- B₂Ta₂W (P4/mbm, no. 127), (100)-oriented surface, 15.2 Å film: AM05 vacuum work function 3.82 eV
- Ag₃AuLa₃ (Imm2, no. 44), (100)-oriented surface, 7.4 Å film: PBEsol vacuum work function 3.17 eV